Computed values

N on O's site near the interface of SiO2 on Si(001), at a depth of 5.5 Å in amorphous SiO2 from interface 2, 2-fold coordinated by Si; r²SCAN (remark: one site in one model; shallow levels aren't counted); equilibrium charge state for any Fermi level position in the Si gap -1 e
O vacancy near the interface of Hf0.5Zr0.5O2/SiO2 on Si(001), 2.7 Å into the amorphous SiO2 from interface 2, the first interface of SiO2 with Hf0.5Zr0.5O2, at a site bonded to 2 Si; TASK (remark: one site in one model; shallow levels aren't counted); equilibrium charge state for any Fermi level position in the Si gap 0.00 e